Calculations on interstitial Cr in diamond cubic Si (space group Fd-3m) (net spin 5 μB at charge +1 and 4 μB at charge 0) with DD-r2SCAN (remark: from an extrapolated curve; such barriers missed their lab check, and real ones can be far lower) yield a classical electron trapping barrier from configuration-coordinate potential energy curves, defect charge +1 before capture of 0.04 eV. Calculations on a substitutional S impurity at the O site in monoclinic hafnium oxide (space group P21/c) (oxygen site having 3 hafnium neighbours, mean distance 2.08 Å, excess of spin-up over spin-down worth 1 μB at charge +1 and 0 μB at charge 0) with HISS (remark: it has rearranged away from the named sites; one charge is never the lowest (negative U); such barriers missed their lab check, and real ones can be far lower) yield a classical electron trapping barrier from configuration-coordinate potential energy curves, defect charge +1 before capture of 1.23 eV and a non-radiative electron-capture barrier by Marcus theory, starting from charge state +1 of 1.89 eV. With HSE06, we obtain for a substitutional N impurity at the O site in zinc oxide (μ_tot(q = +3) = 2 μB, μ_tot(q = +2) = 1 μB) (remark: one charge is never the lowest (negative U); from an extrapolated curve; such barriers missed their lab check, and real ones can be far lower) a classical electron trapping barrier from configuration-coordinate potential energy curves, defect charge +3 before capture of 0.04 eV. Calculations on Ag on Ga's site in wurtzite GaN (space group P63mc) (net spin 1 μB at charge -1 and 0 μB at charge -2, in a metastable form at charge -1) with HSE06 (remark: the carrier changes its orbital on the way; from an extrapolated curve; such barriers missed their lab check, and real ones can be far lower) yield a classical hole-capture energy barrier from the crossing of the configuration-coordinate curves, initial charge -2 of 1.11 eV. Calculations on a substitutional Sn impurity at the Si site complexed with a substitutional Mg impurity at the Si site in alpha-quartz silica (space group P3221) (total spin moment of 1 μB in the -1 charge state and 0 μB in the -2 charge state, with a metastable structure in the -2 charge state) with r2SCAN (remark: such barriers missed their lab check, and real ones can be far lower) yield a classical electron trapping barrier from configuration-coordinate potential energy curves, defect charge -1 before capture of 0.84 eV and a non-radiative electron-capture barrier by Marcus theory, starting from charge state -1 of 1.70 eV. With HSE06, we obtain for Os on Zr's site in monoclinic ZrO2 (space group P21/c) (net spin 0 μB at charge -2 and 1 μB at charge -3, in a metastable form at charge -2) (remark: a lower electronic state was found; one charge is never the lowest (negative U); such barriers missed their lab check, and real ones can be far lower) a classical electron trapping barrier from configuration-coordinate potential energy curves, defect charge -2 before capture of 0.13 eV and a non-radiative electron-capture barrier by Marcus theory, starting from charge state -2 of 0.16 eV. Calculations on Ti on Si's site next to a vacancy of C in 4H-SiC (space group P63mc) (on the hexagonal site of C and the quasi-cubic site of Si, net spin 1 μB at charge -1 and 0 μB at charge -2) with HSE06 (remark: such barriers missed their lab check, and real ones can be far lower) yield a classical electron trapping barrier from configuration-coordinate potential energy curves, defect charge -1 before capture of 0.06 eV, a non-radiative electron-capture barrier by Marcus theory, starting from charge state -1 of 0.05 eV and an Eb (Marcus), hole capture, q = -2 of 2.26 eV. With DD-r2SCAN, we obtain for Ti at an interstitial site in β-silicon nitride (μ_tot(q = +1) = 3 μB, μ_tot(q = 0) = 2 μB) (remark: one charge is never the lowest (negative U); the carrier changes its orbital on the way; from an extrapolated curve; such barriers missed their lab check, and real ones can be far lower) a classical electron trapping barrier from configuration-coordinate potential energy curves, defect charge +1 before capture of 0.10 eV. Calculations on a substitutional Fe impurity at the Ga site in β-gallium oxide (space group C2/m) (gallium site having 6 oxygen neighbours, mean distance 2.00 Å, excess of spin-up over spin-down worth 5 μB at charge 0 and 4 μB at charge -1) with HSE06 (remark: the host also self-traps holes; this level is far from its measurements; such barriers missed their lab check, and real ones can be far lower) yield a classical hole-capture energy barrier from the crossing of the configuration-coordinate curves, initial charge -1 of 2.02 eV and an Eb (Marcus), hole capture, q = -1 of 2.07 eV. With r2SCAN, we obtain for H at an interstitial site in alpha-alumina (space group R-3c) (μ_tot(q = 0) = 1 μB, μ_tot(q = -1) = 0 μB) (remark: one charge is never the lowest (negative U); from an extrapolated curve; such barriers missed their lab check, and real ones can be far lower) a classical hole-capture energy barrier from the crossing of the configuration-coordinate curves, initial charge -1 of 0.48 eV.